{"formula": "interstitial H in amorphous InGaZnO4 of low density (5.24 g/cm³)", "case": "168-atom sample no. 7", "xc": "HISS + transition-state theory with r²SCAN prefactors", "remark": "a learned potential made the glass; the activation energy is too high, to judge by measurements", "log10 defect diffusivity (cm²/s), 100 °C, EF at conduction band minimum, trapping at q = -1": -23.5, "log10 defect diffusivity (cm²/s), 200 °C, EF at conduction band minimum, trapping at q = -1": -18.6, "log10 defect diffusivity (cm²/s), 300 °C, EF at conduction band minimum, trapping at q = -1": -15.4, "log10 defect diffusivity (cm²/s), 400 °C, EF at conduction band minimum, trapping at q = -1": -13.1}